formula & symmetry & functional & density of states within about 0.4 eV of the Fermi level [states/eV per atom] \\
\hline
CeIrGa3 & Fmm2 & LDA & 1.612 \\